Compound, Symmetry, System, Method, Result
BaW₂O₆ (barium tungsten oxide), C2/m, "manganese atom occupying a tungsten lattice site, 1 in 8", PBEsol+DMFT, largest lasting moment of a d shell in the paramagnet 4.779 μB; largest instantaneous moment of a d shell 4.802 μB
intermetallic MoPd₇Rh, Fmm2, -, optB88-vdW, density of states within about 0.4 eV of the Fermi level 1.003 states/eV per atom
BaNi3, R-3m, "(10-10) surface, 11.7 Å film", r2SCAN+rVV10, surface energy 1.65 J/m²
In₄Ga₄N₇As, Pm, -, DFT (PBEsol), density of states within about 0.4 eV of the Fermi level 0.064 states/eV per atom; shear modulus (Hill average) 53.35 GPa; Young's modulus (Hill average) 140.9 GPa; Poisson's ratio (Hill average) 0.321; Vickers hardness (empirical estimate) 8.056 GPa